Computed values

Crystal  Symmetry  System  Method  Result
Ta2W2Ru  C2/m  -  DFT-r2SCAN  lowest zone-center optical phonon frequency (negative if imaginary) 117.7 cm-1
LaAlTe2  Pm  uniaxial strain ε = -1.2% along [001]  DFT-PBEsol  lowest zone-center optical phonon frequency (negative if imaginary) 76.67 cm-1
SrBiS2Cl  C2/m  -  DFT-PBEsol  lowest zone-center optical phonon frequency (negative if imaginary) 17.76 cm-1; mean high-frequency relative permittivity 5.736; direction-averaged n(0) 2.395
K3ClBr2  P-3m1  at 0.5 GPa  r2SCAN+D4  lowest zone-center optical phonon frequency (negative if imaginary) 63.78 cm-1; mean high-frequency relative permittivity 2.429; direction-averaged n(0) 1.558; birefringence (n_e − n_o) -0.002